Simulation summary

Formula & System & Functional & Remark & Result \\
\hline
Cu diffusion along the coincidence interface of Ru(0001) with N-terminated WC-type TaN(0001) & 16:13 surface unit cells, twist angle 13.9°, in-plane strain in TaN of 2.2% and 2.2% & PBEsol & the same calculation in r2SCAN missed its lab check; an idealized interface & substitutional Cu energy relative to the most stable Cu site there 0.00 eV \\
Cu diffusion along the Σ13 (510)[001] symmetric tilt grain boundary in fcc Al & - & r2SCAN & this method missed its lab check & substitutional Cu energy relative to the most stable Cu site there 0.00 eV; energy of the Cu_Al–V_Al pair relative to the most stable Cu state there 0.25 eV; energy of interstitial or interstitialcy Cu above the most favourable Cu configuration there 0.10 eV \\